| crystal | space group | case | theory | remark | mean electron effective mass [electron masses] | measured |
|---|---|---|---|---|---|---|
| Zn4MgSSe4 | No. 119 | at the lattice parameters of CdZn4SSe4 | PBEsol | - | 0.12 | - |
| HgPb2S2Cl2 | No. 12 | (001) biaxial strain, ε_∥ = +3%, ε_⊥ = 0 | r²SCAN | - | 0.56 | - |
| La2S2HF | No. 40 | - | PBEsol | - | 0.43 | - |
| CaPbHgO2Cl2 | Cm | - | AM05 | - | 0.65 | - |
| GaY2ScN4 | No. 65 | at the lattice parameters of ScIn2GaN4 | LAK | - | 0.29 | - |
| Li6AsSb | No. 187 | - | WC | - | 0.28 | - |
| Al3InSbAs3 | No. 25 | - | r²SCAN | - | 0.14 | - |
| cubic perovskite CaRbH3 | - | (001) biaxial strain, ε_∥ = +2.4%, ε_⊥ = 0 | HSE03 | doubtful | 0.49 | - |
| Cu4Mg2SiGeS6Se2 | No. 8 | P = 5 GPa | OFR2 | - | 0.28 | - |
| Hf3ZrO8 | Cm | - | r²SCAN | - | 0.97 | - |
| Cd2PbSeTe2 | No. 156 | P = 0.5 GPa | r²SCAN | - | 0.23 | - |
| TcCs3O4 | No. 121 | - | PBEsol+U | - | 1.01 | - |
| In2Sc2BN5 | No. 160 | - | r²SCAN | - | 0.38 | - |
| C8H14O4 | No. 1 | - | rVV10 | doubtful | 6.53 | - |
| Zn5Hg3S7Se | No. 156 | - | LDA | - | 0.08 | - |
| VRbN2 | No. 227 | - | SG4 | - | 0.21 | - |
| C6H6S6 | No. 14 | - | vdW-DF-cx | - | 1.63 | - |
| YbKBr3 | No. 221 | (111) biaxial strain, ε = -0.75% | HSE06 | - | 0.37 | - |
| C16H4F6P2Se2 | No. 2 | - | LDA | - | 4.23 | - |
| NaKRbSb | No. 164 | - | TASK | - | 0.27 | - |
| Ag3PS4 | No. 31 | uniaxial ε_[010] = -3.6%, ε_⊥ = 0 | PBEsol | - | 0.21 | - |
| KTaO3 | Pm-3m | - | HSE06 | - | 0.40 | electron mass 0.8 m_e (perovskite, density-of-states, Seebeck coefficient) |
| C4H12Br4FeAs | No. 216 | shear strain of +1.5% between the [001] and [110] directions | rVV10 | doubtful | 8.36 | - |
| In2LiS3I | No. 8 | at the lattice parameters of LiIn2Se3I | rSCAN | - | 0.31 | - |
| BiAuTe | No. 15 | - | HISS | - | 0.31 | - |
| HfLi2S2Se | No. 12 | - | r²SCAN | doubtful | 0.80 | - |
| Mg2CdZnTe4 | I-42m | - | PBEsol | - | 0.12 | - |
| Ca2AgBiTe4 | P2/m | - | AM05 | doubtful | 0.18 | - |
| CdAs2S4 | No. 166 | - | HSE06+D3 | - | 0.24 | - |
| Pt2InYO7 | No. 74 | - | r2SCAN+rVV10 | - | 1.80 | - |
| C5H5Cl3Ti | P21/m | at 1.5 GPa | LDA | doubtful | 3.70 | - |
| C10Br8N2 | No. 14 | - | rVV10 | - | 2.02 | - |